First-principles data

La<sub>2</sub>CoRhSi<sub>4</sub> (Amm2) by r²SCAN -> resistivity times mean free path along worst axis 29.2 ×10⁻¹⁶ Ω m²
YZrZn<sub>10</sub> (Pmmm) by r²SCAN -> resistivity times mean free path along worst axis 22.1 ×10⁻¹⁶ Ω m²
CaY<sub>2</sub>Al<sub>6</sub> (P6/mmm) by r²SCAN -> resistivity times mean free path along worst axis 19.9 ×10⁻¹⁶ Ω m²
Sc<sub>3</sub>NiPt<sub>2</sub>In<sub>3</sub> (P-62m) by r²SCAN -> resistivity times mean free path along worst axis 20.9 ×10⁻¹⁶ Ω m²